Simulation summary

When a free-standing (112) film of 8 cation layers cut from tetragonal (P42/nmc) ZrO2 (indexed on a 3.6 × 3.6 × 5.2 Å cell, with 3 × (O added as a peroxide) on each face per 37 Å² cell) is calculated with r²SCAN on r²SCAN+rVV10 geometries (remark: not checked against measurements; the bare film is only metastable), the E_ads per O bound as peroxide (vs. bare film + O₂, negative if favorable) is 0.356 eV.
We ran PBEsol on r²SCAN+rVV10 geometries on a free-standing (011) film of 8 cation layers cut from polar orthorhombic (Pca21) Hf0.5Zr0.5O2 (polar axis c, Hf and Zr in alternate planes, with 1 × (O added as a peroxide) on each face per 37 Å² cell, faces named by its polarization as cut) (remark: not checked against measurements; the film left that phase as it relaxed, and what it became depends on the search; the bare film is only metastable) and found that its E_ads per O bound as peroxide (vs. bare film + O₂, negative if favorable) is -0.889 eV.
When a slab model of the antipolar orthorhombic Pbca HfO₂ (010) surface (free-standing, 6 cation layers) (5 adsorbed H₂O per face per 50 Å² surface unit cell, indices based on a 10.0 × 5.2 × 5.0 Å unit cell) is calculated with r²SCAN on r²SCAN+rVV10 geometries (remark: the same calculation in r2SCAN+rVV10 missed its lab check; the bare film is only metastable), the ΔE_ads per H₂O vs. the bare slab (exothermic if negative) is -1.413 eV.